First-principles data

According to r2SCAN, Li3ScP2 [P-3m1, no. 164] has a density of 2.41 g/cm³, an energy above competing phases of 30 meV/atom and a cohesive energy of 3.66 eV/atom. According to r2SCAN, Ti3MoC4 [R-3m] has a density of 5.88 g/cm³, a cohesive energy of 7.02 eV/atom and a states at Fermi level of 0.24 per eV per atom.